Simulation summary

Mg8Ni7ZnBi8 (F-43m); r2SCAN+rVV10; shear modulus: 38 GPa; Young's modulus: 98 GPa
Na3Y7Ge2S8 (P1); HSEsol; calculated least direct gap: 0.68 eV; calculated band gap with spin-orbit coupling: 0.60 eV; density: 4.07 g/cm³; energy above competing phases: 69 meV/atom
MgBe3Te4 (I-42m), face: (1 1 0); a search for surface states (r2SCAN+rVV10); calculated part of the gap that surface states fill: 0.23 eV; calculated reach of filled surface states into the gap: 0.00 eV; calculated reach of empty surface states into the gap: 0.23 eV
FeGe16Si6O44(PO4) (C2); HSEsol; density: 3.80 g/cm³; energy above competing phases: 86 meV/atom